First-principles data

formula; space group; system; method; remark; result
InAlPAs; P2221; -; PET-OMAD-S (machine-learned potential); -; θ_D from elastic constants 310.9 K
LaRu2SiAs; I4mm; -; BLYP; -; E_form -0.74 eV atom⁻¹
Y6Zn3AlGa2; Immm; +2.4% uniaxial strain along [001]; PET-OMat-S (machine-learned potential); -; softest optical mode frequency at q = 0 (negative if unstable) 58.74 1/cm
Ag2Cu2TiSe4; I-42m; -; r²SCAN; without LO-TO splitting; highest-frequency Γ mode without LO–TO splitting 326 1/cm
ordered Hf0.5Ti0.5IrZnGa; P-4m2; -; r²SCAN; -; E_form -0.57 eV atom⁻¹
V3Ag2; Fmmm; -; HSE06; -; DOS within ~0.4 eV of E_F 0.517 states/eV per atom
W2VMoC4; R3m; -; SevenNet-l3i5 (machine-learned potential); -; volume per atom 10.2 A^3/atom
SnSe; R-3m; -; rVV10; without LO-TO splitting; highest-frequency Γ mode without LO–TO splitting 193 1/cm